Simulation summary

Calculations on Be2RuH6 (Fm-3m) with PET-OMAD-S (machine-learned potential) yield a volume of 5.8 Å³/atom. With SCAN0, we obtain for SrPbTi2SnO8 (Cm) a theoretical smallest direct gap of 4.658 eV. With r2SCAN meta-GGA, we obtain for RhInSn (Ima2) a density of states within about 0.4 eV of the Fermi level of 0.455 states/eV per atom and a highest zone-centre vibration of the computed cell of 221.6 cm⁻¹. Calculations on YAg3Ge (P4mm) with DFT (PBEsol) yield an elastic constant C33 of 125.7 GPa, an elastic constant C44 of 35.34 GPa, a Drude plasma energy (mean over directions) of 4.502 eV, a Drude plasma energy (in the basal plane) of 4.233 eV, a Drude plasma energy (along c) of 4.998 eV and a resistivity times mean free path, ρλ (mean over directions) of 13.66 10⁻¹⁶ Ω m².